First-principles data

Q: What does r2SCAN give for K3ReCl2F6 in C2/m?
A: The hole effective mass along the c axis is 12 m0.

Q: What does r²SCAN+U+rVV10 give for the potassium nickel iron chloride KNiFe2Cl8 in C2/m?
A: The avg. Bader vol. (K) is 22.1 Å³, the avg. Bader vol. (Ni) is 10.1 Å³, the avg. Bader vol. (Fe) is 12.1 Å³ and the avg. Bader vol. (Cl) is 29.8 Å³.

Task: estimate the r2SCAN result for KCdC2O6 in C2/c.
Answer: cell volume per atom 14 Å³/atom

Q: What does r²SCAN+U+rVV10 give for the thallium manganese iodide Tl3Mn2I8 in C2/m?
A: The net magnetic moment μ is 0.7 μB per atom.

Q: What does r²SCAN+U give for TlPuO5As in C2/c?
A: The distance to the convex hull is 38 meV atom⁻¹ and the density is 7.47 g cm⁻³.

Task: estimate the r2SCAN result for Nb6MoIr intermetallic in Amm2.
Answer: reflectance at a wavelength of 450 nm 59 %, reflectance at a wavelength of 550 nm 64 %, reflectance at a wavelength of 633 nm 66 % and reflectance at a wavelength of 650 nm 67 %

Task: estimate the r2SCAN result for MoRhPt2 intermetallic in Pmm2.
Answer: ε1 at 633 nm -4.6 and absorptive part ε2 of the complex permittivity for 633 nm light 47

Task: estimate the r²SCAN+U+rVV10 result for the copper manganese bromide Cu5MnBr12 in C2/m.
Answer: Cu 3d orbital occupancy per atom 9.5, barycentre of the filled part of the Cu 3d band referenced to the valence band edge Ev -3.60 eV, Mn 3d orbital occupancy per atom 5.2, barycentre of the filled part of the Mn 3d band referenced to the valence band edge Ev -3.34 eV, Br 4p orbital occupancy per atom 5.4 and barycentre of the filled part of the Br 4p band referenced to the valence band edge Ev -2.38 eV

Task: estimate the HSE06 result for CaZnVF6 in P-31c.
Answer: calculated VBM–CBM gap 3.1 eV

Task: estimate the r2SCAN result for the scandium zirconium sulfide ScZrS in P4/nmm.
Answer: ρλ figure of merit along the worst transport axis 16.1 ×10⁻¹⁶ Ω m² and current spin polarisation P -5 %

Task: estimate the r2SCAN result for Ta5Mo3 in P2/m.
Answer: ε1 at 633 nm -0.55 and absorptive part ε2 of the complex permittivity for 633 nm light 23

Task: estimate the r²SCAN+rVV10 result for SrAu2Bi intermetallic in Fm-3m.
Answer: orbital-resolved DOS at EF for Sr 4d (eV⁻¹ per Sr atom) 0.41, orbital-resolved DOS at EF for Au 5d (eV⁻¹ per Au atom) 0.10, orbital-resolved DOS at EF for Bi 6s (eV⁻¹ per Bi atom) 0.052 and orbital-resolved DOS at EF for Bi 6p (eV⁻¹ per Bi atom) 0.81

Task: estimate the r²SCAN shifted to the HSE06 gap result for AuLa3GeS7 in P63.
Answer: refractive index perpendicular to the c axis at 589 nm 2.80 and RI at 589 nm (along c) 2.74

Task: estimate the r2SCAN result for CaScAgAu intermetallic in P4mm.
Answer: interband contribution to ε2 at 0.5 eV 67, interband contribution to ε2 at 0.75 eV 49, interband contribution to ε2 at 1 eV 15, interband contribution to ε2 at 1.25 eV 9.4, interband contribution to ε2 at 1.5 eV 9.0 and interband contribution to ε2 at 2 eV 8.1

Q: What does r2SCAN give for Cm4VO4Se4 in C2/m?
A: The effective mass of holes at 6° to the bc-plane normal is 1.3 m0, the hole effective mass along b is 1.6 m0 and the hole effective mass at 6° from the c axis is 15 m0.

Task: estimate the r2SCAN result for the indium niobium fluoride InNbF6 in Fm-3m.
Answer: In 5s orbital occupancy per atom 1.9, barycentre of the filled part of the In 5s band referenced to the valence band edge Ev -0.50 eV, In 5p orbital occupancy per atom 0.3, barycentre of the filled part of the In 5p band referenced to the valence band edge Ev -4.78 eV, Nb 4d orbital occupancy per atom 2.2 and barycentre of the filled part of the Nb 4d band referenced to the valence band edge Ev -5.62 eV